Simulation summary

Compound & Case & Method & Remark & Work function of the bare surface [eV] \\
\hline
clean Cu(111) & ordered monolayer of the amine C8H19N (R-NH2 → RNH2*, R = octyl), surface density 5.21 molecules per nm², 2 in each cell & optB88-vdW on rev-vdW-DF2 geometries & not checked against measurements; noisy by about 0.05 eV & 5.08 \\